Calculated properties

compound  space group  case  theory  calculated energy band gap [eV]
Bi3AsS3Te3  Pm  on the lattice of Bi3SbS3Te3  PBEsol0  1.2